We ran MACE-MPA-0 (machine-learned potential) on Al3PAsSb in #20 and found that its bulk modulus is 75 GPa.
When MoRuGe2 in #4 is calculated with EV93, the density of states within about 0.4 eV of the Fermi level is 0.673 states/eV per atom.